According to r²SCAN with a full core hole, an O atom (neighbours Ga at 1.81 Å (which has 4 O), In at 2.07 Å (5 O), In at 2.13 Å (6 O); 3.73 Å from the defect) at an O vacancy (charge 0; the missing O was bonded to 2 In, 1 Ga and 1 Zn; nearest metals Ga at 1.5 Å, In at 2.1 Å, In at 2.6 Å, Zn at 2.9 Å and Zn at 3.0 Å) in amorphous In-Ga-Zn-O (In:Ga:Zn = 3:2:1) (1 eV smearing, energy calibration from the experimental ZnO peak position) (remark: such values missed their lab check; a learned potential made the glass) has an O K-edge onset energy (σ = 0.25 Mb) of 531.62 eV, a center of gravity of the O K-edge absorption from 528 to 548 eV of 538.87 eV, a position of the 1st of 2 absorption peaks at the O K edge of 535.3 eV and an energy position of oxygen K-edge XANES peak 2 of 2 of 540.6 eV.
At the LAK on r²SCAN geometries level, an O atom (bonded to 1 In and 2 Ga; 3.81 Å from the defect) at interstitial H (charge -1; as a hydroxyl; nearest metals Ga at 2.3 Å, Ga at 2.5 Å, In at 2.5 Å, In at 3.2 Å and In at 3.2 Å) in amorphous indium-gallium oxide (1:1 In:Ga) (remark: such values missed their lab check; a learned potential made the glass; metals trap two of the electrons, and in HSE06 such forms are almost never as stable as charge +1; includes a lasting rearrangement of the glass) shows an oxygen-17 quadrupolar coupling C_Q of 5.42 MHz.